First-principles data

## LuU2N3 in I4/mmm
DFT (r2SCAN) results
remark: the magnetic order is undecided
highest magnetic moment on any atom: 1.46 Bohr magnetons
net magnetization: 0.00 T
absolute spin polarisation at the Fermi level: 0.0 %
E(lowest non-FM order) − E(FM): -1 meV per magnetic atom

## Mn3O4(OH)2 in C2/m
r²SCAN+U+rVV10 results
highest magnetic moment on any atom: 3.29 Bohr magnetons
net magnetization: 0.00 T
E(lowest non-FM order) − E(FM): -6 meV per magnetic atom